When a neutral Y-on-Al antisite defect (YAl) (11-fold site) in Al5RhY (space group P4/mmm) (calculated in a cell of 56 atoms) is calculated with r²SCAN, the mean outward shift of the defect site's first shell of neighbours is 0.112 Å and the largest shift of a host atom is 0.157 Å. We ran optPBE-vdW on the Cu4Pt5Mo (101) surface (space group P4/mmm) (5.4-Å-thick slab) and found that its work function is 5.2 eV. When CuSc5S8 (space group F-43m) is calculated with r²SCAN, the energy of formation is -2.0 eV per atom. We ran HSE on the Ni3Co (100) surface (space group Imm2) (4.9-Å-thick slab) (remark: doubtful: the run may have ended in a false, metastable or unconverged electronic or spin state) and found that its work function is 4.2 eV. We ran GGA-PBEsol on a neutral Zn-site vacancy (VZn) (site 2 of 2) in ZnCdO2 (space group R3m) (calculated in a cell of 32 atoms) (remark: doubtful: the moment doesn't fit the electron count, so bands are partly filled on this k-mesh) and found that its net spin moment of the cell is 1.774 μB and its largest spin moment on one atom is 0.288 μB. When La2GeS5 (space group Pbam) is calculated with r²SCAN+rVV10, the energy of formation is -1.8 eV per atom. We ran GGA-PBEsol on the (10-10) surface of Nb2RuAl3 (space group P63/mmc) (13.4 Å film) and found that its calculated band gap is 0.0 eV. When Cd3BeTe3Se (space group R3m) is calculated with PET-MAD-S 1.6 (machine-learned potential), the shear modulus (Hill average) is 18.56 GPa, the Young's modulus (Hill average) is 48.88 GPa, the highest zone-centre vibration of the computed cell is 412.1 cm⁻¹, the energy of mixing from BeCd3Se4 and BeCd3Te4 in the P-43m structure is 12.93 meV/atom, the Poisson's ratio (Hill average) is 0.317 and the longitudinal speed of sound in a polycrystal is 3.514 km/s. We ran r²SCAN on a neutral N-site vacancy (VN) in c-trizirconium tetranitride (supercell of 28 atoms, under zirconium-rich conditions) and found that its defect formation energy is 0.1 eV. When In2CdSiAs4 (space group I-42m) is calculated with GGA-PBEsol, the elastic constant C44 is 39.32 GPa, the Poisson's ratio (Hill average) is 0.295, the longitudinal speed of sound in a polycrystal is 4.312 km/s, the transverse speed of sound in a polycrystal is 2.326 km/s and the elastic Debye temperature is 261.1 K. We ran HISS on the AgLuTe2 (100) surface (space group P-421m) (3.4-Å-thick slab) and found that its ionization potential is 5.8 eV. We ran LDA on a neutral Cd-on-Al antisite in CuCdAlS3 (space group Cm) (36-atom cell, from the pure elements) (remark: doubtful: it includes the strain energy of another functional's geometry) and found that its defect formation energy is 1.9 eV. We ran HSE on Ga substituting for In (GaIn) in In3Sc10Te3 (space group P-62m) (substitution level 1/6) and found that its density of states within about 0.4 eV of the Fermi level is 0.577 states/eV per atom. We ran LDA on an ultrathin sheet of YHBrI (space group R3m) (2 monolayers) (remark: doubtful) and found that its ionization potential is 6.5 eV. As measured, bulk TiS3 (P21/m) has a band gap of 1.3 eV. When an ultrathin sheet of titanium trisulphide (space group Cmcm) (2 monolayers) is calculated with HISS, the calculated band gap is 1.4 eV. We ran r²SCAN+SOC on N substituting for S (NS) (next to 3 Mo) in Mo3TiS2Se6 (space group Cm) (substitution level 1/4) (remark: doubtful: it includes the strain energy of another functional's geometry) and found that its substitution energy is 1.8 eV. We ran SevenNet-0 (machine-learned potential) on Zn substituting for Ag (ZnAg) in Cu6Ag (space group I4/mmm) (substitution level 1/5) and found that its substitution energy is -0.6 eV. We ran GAM on Cl substituting for F (ClF) (2-fold site) in TiRb2F5 (space group P4/mmm) (substitution level 1/20) and found that its density of states within about 0.4 eV of the Fermi level is 0.324 states/eV per atom, its spin polarisation near the Fermi level is 99.96 %, its net spin moment of the cell is 4 μB and its largest spin moment on one atom is 0.943 μB. When Mo substituting for Cd (MoCd) in cinnabar-type cadmium(II) telluride (space group P3121) (substitution level 1/12) is calculated with r²SCAN, the net spin moment of the cell is 2 μB and the largest spin moment on one atom is 1.826 μB. When a (100) thin film of Rh8V (around 8 Å thick, {110} surface in the parent cubic setting) is calculated with LDA, the work function is 4.6 eV. When the CuScBaTe3 (110) surface (space group P21/m) (7.6-Å-thick slab) is calculated with r²SCAN, the surface energy is 0.4 J/m². We ran r²SCAN on the Ca4GeS5 (100) surface (space group I4) (17.7-Å-thick slab) and found that its ionization potential is 4.4 eV. When the (100) surface of Y2Sc2CSb2 (space group I4/mmm) (11.1 Å film) is calculated with HSEsol, the density of states within about 0.2 eV of the Fermi level is 0.647 states/eV per atom. We ran LDA on the Co3Ti2Ge (10-10) surface (space group P63/mmc) (4.2-Å-thick slab) and found that its work function is 4.1 eV.